When tetragonal Mg-Pt-Pd compound MgPtPd2 in P4/mmm, tetragonal (-2% biaxial strain in the (001) plane) is calculated with DFT (LDA), the computed band gap Eg is 0.00 eV.

We ran DFT (r2SCAN) on monoclinic CN3RuTa3 in Pm, monoclinic and found that its mass density is 13.33 g/cc, its mean NN distance is 2.138 Å, its cell parameter a is 5.245 Å, its lattice parameter b is 2.929 Å, its cell length c is 5.673 Å and its conventional-cell β is 93.78 deg.

When monoclinic Ti-Ta-Cu compound Ti2TaCu3 in P2/m, monoclinic is calculated with DFT (PBEsol) (remark: without LO-TO splitting), the ω_max(Γ) is 239 cm^-1.

When triclinic GeN8Si3Zn4 in P1, triclinic is calculated with DFT (PBEsol), the transverse wave speed cT in a polycrystalline solid is 4.643 km s⁻¹ and the Debye temperature ΘD from the average sound velocity is 701.8 K.

We ran DFT (PBEsol) on orthorhombic tin dioxide in Pbca, orthorhombic (remark: doubtful) and found that its ⟨ε∞⟩ is 4.588 and its mean long-wavelength refractive index is 2.142. Experimentally, SnO2 (rutile, P42/mnm) has an electronic permittivity of 3.9 and a refractive index of 2.006.

When hexagonal zirconium niobium nitride ZrNb2N3 in P-6m2, hexagonal is calculated with r2SCAN+SOC, the ΔHf is -1.48 eV per atom.

We ran PET-OMat-S (machine-learned potential) on tetragonal barium iron antimonide BaFe2Sb2 in I4/mmm, tetragonal (remark: not the ground state) and found that its single-crystal elastic constant C44 is 33.83 GPa, its polycrystalline Poisson's ratio ν (Hill average) is 0.310, its vL (polycrystal) is 3.603 km s⁻¹, its transverse wave speed cT in a polycrystalline solid is 1.892 km s⁻¹ and its Debye temperature ΘD from the average sound velocity is 219.5 K.

We ran MACE-MPA-0 (machine-learned potential) on monoclinic AlGaSTe2 in Cc, monoclinic and found that its polycrystalline shear modulus in the Voigt-Reuss-Hill approximation is 14.78 GPa, its VRH-averaged elastic modulus E is 36.39 GPa, its Γ-point frequency of the computational cell's topmost phonon branch is 441.4 cm^-1, its ΔH_mix relative to Ga2STe2 (Imm2) and Al2STe2 (Imm2) is 2.573 meV/atom, its polycrystalline Poisson's ratio ν (Hill average) is 0.231 and its vL (polycrystal) is 3.160 km s⁻¹.

We ran EAM (force field) on AgPt3Cu2Al2 in Fmmm (remark: doubtful: it relaxed to a cell whose proportions differ from the given one's by over 8%) and found that its polycrystalline shear modulus in the Voigt-Reuss-Hill approximation is 58.52 GPa, its VRH-averaged elastic modulus E is 158.3 GPa, its Γ-point frequency of the computational cell's topmost phonon branch is 316.4 cm^-1, its ΔH_mix relative to Pt2CuAl (P4/mmm) and Ag2CuAl (P4/mmm) is 68.69 meV/atom, its polycrystalline Poisson's ratio ν (Hill average) is 0.352 and its vL (polycrystal) is 4.486 km s⁻¹.

We ran DFT (PBEsol) on HfCuNiAl in F-43m (on the lattice of HfPdNiAl) and found that its density of states within about 0.2 eV of the Fermi energy is 0.469 states/eV per atom, its mean magnitude of the group velocity on the Fermi surface is 4.123 10⁵ m/s, its maximum spin magnetic moment on a single atom is 0.000 Bohr magnetons, its direction-averaged Drude plasma frequency is 3.869 eV and its direction-averaged ρλ is 15.10 10⁻¹⁶ Ω m².

We ran DFT (PBEsol) on cubic copper silver bromide Cu3AgBr4 in P-43m, cubic and found that its vL (polycrystal) is 3.294 km s⁻¹, its transverse wave speed cT in a polycrystalline solid is 1.192 km s⁻¹ and its Debye temperature ΘD from the average sound velocity is 140.8 K.

We ran DFT (r2SCAN) on monoclinic barium bismuthate in C2/m, monoclinic (-2% biaxial strain in the (001) plane) and found that its min. optical phonon freq. at Γ (imag. as negative) is 70.75 cm^-1.

We ran SOGGA on LiNbO2 in P63/mmc (+1% biaxial strain in the (10-10) plane) and found that its strain energy per atom is 1.784 meV/atom and its mean in-plane stress σ∥ (positive = tensile) is 3.554 GPa.

We ran r2SCAN+rVV10 on Ca3Fe2O5 in Immm and found that its magnetic moment per atom is 0.70 Bohr magnetons per atom.

When monoclinic ordered Hg0.75Zn0.25Te in Pm, monoclinic (-2.4% uniaxial strain along [100]) is calculated with DFT (r2SCAN) (remark: without LO-TO splitting), the ω_max(Γ) is 174 cm^-1.

When cubic titanium palladium germanide TiPdGe in F-43m, cubic is calculated with SevenNet-0+D3(BJ) (machine-learned potential), the ΔHf is -0.65 eV per atom.